amorphous HfO2 with 6.7 OH per nm², reaction O-H* + MoCl5 → O-MoCl4* + HCl at a full inhibitor layer of trimethoxy(propyl)silane (bound by Si(nPr)(OMe)3 + H* → SiC5H13O2* + CH4O; 2.5 per nm²), 1.19 nm² cell, gas at 10 Pa by transition-state theory on r2SCAN+rVV10 (remark: not checked against measurements; from a constrained structure, not a true saddle; one patch of a glass that a learned potential made; the true top may be higher; with estimated vibrations) => log10 of the pre-exponential factor for the reaction from the adsorbed state in s⁻¹ at 400 °C 10.7, log10 of the first-order rate constant for reaction of the adsorbed species, in s⁻¹, at 400 °C -0.3